Calculations on wurtzite AlN with Be on 4.17% of the cation sites and Sn on 4.17% of the cation sites (stress-free, one quasi-random Al44Be2Sn2N48 cell) with PBEsol (remark: the same calculation in r2SCAN+rVV10 missed its lab check) yield an ε$_{∞}$ perpendicular to c of 4.69 and an ε∞ (E ∥ c) of 4.93.
Calculations on wurtzite GaN with Er on 4.17% of the cation sites (stress-free, one quasi-random Ga46Er2N48 cell) with r2SCAN+rVV10 (remark: this method missed its lab check) yield an ε$_{∞}$ perpendicular to c of 5.48 and an ε∞ (E ∥ c) of 5.63.
Calculations on wurtzite Al0.67Sc0.33N with Gd on 4.17% of the cation sites (stress-free, one quasi-random Al30Sc16Gd2N48 cell) with r2SCAN+rVV10 (remark: this method missed its lab check) yield an ε$_{∞}$ perpendicular to c of 5.13 and an ε∞ (E ∥ c) of 5.34.
With LDA, we obtain for wurtzite ZnO doped with 8.33% Be on the cation sites ((0001) film, +1% biaxial strain, one Zn$_{44}$Be$_{4}$O$_{48}$ SQS) (remark: the same calculation in r2SCAN+rVV10 missed its lab check) an ε$_{∞}$ perpendicular to c of 4.69 and an ε∞ (E ∥ c) of 4.74.
Calculations on Zn-Ge co-doped wurtzite AlN with 16.7% Zn and 16.7% Ge on the cation sites (0 GPa, Al$_{32}$Zn$_{8}$Ge$_{8}$N$_{48}$ quasirandom supercell, single configuration) with r²SCAN (remark: the same calculation in r2SCAN+rVV10 missed its lab check) yield an ε$_{∞}$ perpendicular to c of 4.67 and an ε∞ (E ∥ c) of 4.86.
Calculations on wurtzite AlN doped with 8.33% In on the cation sites (0 GPa, Al$_{44}$In$_{4}$N$_{48}$ quasirandom supercell, single configuration) with HSE06 (remark: the same calculation in r2SCAN+rVV10 missed its lab check) yield an ε$_{∞}$ perpendicular to c of 4.30 and an ε∞ (E ∥ c) of 4.47.
Calculations on wurtzite AlN doped with 8.33% Sc on the cation sites ((0001) film, -2% biaxial strain, one Al$_{44}$Sc$_{4}$N$_{48}$ SQS) with LDA (remark: the same calculation in r2SCAN+rVV10 missed its lab check) yield an ε$_{∞}$ perpendicular to c of 4.65 and an ε∞ (E ∥ c) of 4.91.
Calculations on wurtzite AlN doped with 50% Sc on the cation sites ((0001) film, -2% biaxial strain, one Al$_{24}$Sc$_{24}$N$_{48}$ SQS) with r2SCAN+rVV10 (remark: this method missed its lab check) yield an ε$_{∞}$ perpendicular to c of 5.29 and an ε∞ (E ∥ c) of 5.58.
Calculations on Zn-doped wurtzite GaN with 12.5% cation substitution and compensating N vacancies on 4.17% of N sites (0 GPa, Ga$_{42}$Zn$_{6}$N$_{46}$ quasirandom supercell, single configuration) with r²SCAN (remark: the same calculation in r2SCAN+rVV10 missed its lab check) yield an ε$_{∞}$ perpendicular to c of 5.72 and an ε∞ (E ∥ c) of 5.87.
Calculations on wurtzite GaN doped with 16.7% Nd on the cation sites (0 GPa, Ga$_{40}$Nd$_{8}$N$_{48}$ quasirandom supercell, single configuration) with LDA (remark: the same calculation in r2SCAN+rVV10 missed its lab check) yield an ε$_{∞}$ perpendicular to c of 6.49 and an ε∞ (E ∥ c) of 6.56.
Calculations on wurtzite Al$_{0.75}$Sc$_{0.25}$N doped with Ge (6.25% of cation sites), charge-compensated by cation vacancies (2.08% of cation sites) (0 GPa, Al$_{32}$Sc$_{12}$Ge$_{3}$N$_{48}$ quasirandom supercell, single configuration) with HSE06 (remark: the same calculation in r2SCAN+rVV10 missed its lab check) yield an ε$_{∞}$ perpendicular to c of 4.66 and an ε∞ (E ∥ c) of 4.84.
With LDA, we obtain for wurtzite Al0.75Sc0.25N with Zn on 2.08% of the cation sites and Zr on 2.08% of the cation sites (stress-free, one quasi-random Al34Sc12ZrZnN48 cell) (remark: the same calculation in r2SCAN+rVV10 missed its lab check) an ε$_{∞}$ perpendicular to c of 5.28 and an ε∞ (E ∥ c) of 5.54.
With LDA, we obtain for wurtzite AlN with Er on 41.7% of the cation sites (stress-free, one quasi-random Al28Er20N48 cell) (remark: the same calculation in r2SCAN+rVV10 missed its lab check) an ε$_{∞}$ perpendicular to c of 5.77 and an ε∞ (E ∥ c) of 5.92.
With r2SCAN+rVV10, we obtain for AlN in the wurtzite structure with 4.17% of its cations and 4.17% of its nitrogen atoms removed to form compensating vacancies (Al$_{46}$N$_{46}$ cell at its equilibrium lattice parameters) (remark: this method missed its lab check) an ε$_{∞}$ perpendicular to c of 4.19 and an ε∞ (E ∥ c) of 4.33.
Calculations on wurtzite AlN with Ca on 8.33% of the cation sites and Si on 8.33% of the cation sites ((0001) film at -2% biaxial strain, one quasi-random Al40Ca4Si4N48 cell) with r2SCAN+rVV10 (remark: this method missed its lab check) yield an ε$_{∞}$ perpendicular to c of 4.31 and an ε∞ (E ∥ c) of 4.54.
With r2SCAN+rVV10, we obtain for wurtzite Al$_{0.67}$Sc$_{0.33}$N doped with Ge (12.5% of cation sites), charge-compensated by cation vacancies (4.17% of cation sites) (0 GPa, Al$_{24}$Sc$_{16}$Ge$_{6}$N$_{48}$ quasirandom supercell, single configuration) (remark: this method missed its lab check) an ε$_{∞}$ perpendicular to c of 5.14 and an ε∞ (E ∥ c) of 5.35.